{"formula": "Cd2MgSTe2", "sg": "Imm2", "case": "(010)-oriented surface, 13.2 Å film", "xc": "HISS", "calculated Eg [eV]": 2.60}
{"formula": "HfScGe4", "sg": "Amm2", "xc": "vdW-DF3-opt2", "mean density of states in a window of roughly ±0.2 eV centred on EF [states/eV per atom]": 0.298}
{"formula": "KCs2I3", "sg": "P-3m1", "case": "(11-20)-oriented surface, 10.5 Å film", "xc": "PBEsol", "E_vac − E_CBM [eV]": 1.70}
{"formula": "ZrTeS4", "sg": "C2/m", "case": "sheet, 2 layers", "xc": "HSE06+D3", "mean nearest-neighbor separation [Å]": 2.577, "vertical distance between the top and bottom atoms [Å]": 8.957, "mean interlayer d-spacing [Å]": 6.032}
{"formula": "AlLaGe", "case": "film with its surfaces parallel to the (110) planes, about 8 Å thick", "xc": "r²SCAN+rVV10", "workfunction [eV]": 3.65}
{"formula": "2H-GaAs", "case": "W_Ga, 1 in 24", "xc": "r²SCAN+D3(BJ)", "calculated maximum gap around the Fermi energy [eV]": 0.584, "calculated HOMO-LUMO energy gap ΔEHL [eV]": 0.000, "measured": "GaAs (phase not stated): band gap 1.42 eV (approximate, undoped)"}
{"formula": "pyrochlore Sc2Si2O7", "sg": "Fd-3m", "xc": "HSE06", "50th-percentile optical transition energy [eV]": 11.77}
{"formula": "Mo3V4", "sg": "R-3m", "case": "neutral Va_V (site 2 of 2), 28-atom cell, V-rich", "xc": "PET-MAD-S 1.6 (machine-learned potential)", "formation enthalpy [eV]": 3.97}
{"formula": "Fr2N2Br", "sg": "C2/m", "case": "(010) surface, 5.0 Å film", "xc": "PBEsol", "mean density of states in a window of roughly ±0.2 eV centred on EF [states/eV per atom]": 0.872}
{"formula": "MnNb2Si2", "sg": "P4/mbm", "xc": "PBEsol", "remark": "not the ground state", "mean density of states in a window of roughly ±0.4 eV centred on EF [states/eV per atom]": 0.583, "electron spin polarization in an energy window around EF [%]": -10.26, "largest on-site spin moment [μ_B]": 2.293}
{"formula": "TaLi7O6", "sg": "R3", "xc": "DD-RSH-CAM", "calculated maximum gap around the Fermi energy [eV]": 8.262, "calculated HOMO-LUMO energy gap ΔEHL [eV]": 8.262}
{"formula": "NbAlO4", "sg": "P21212", "case": "(010)-oriented surface, 7.4 Å film", "xc": "GW (G0W0 from r²SCAN)", "calculated Eg [eV]": 4.93}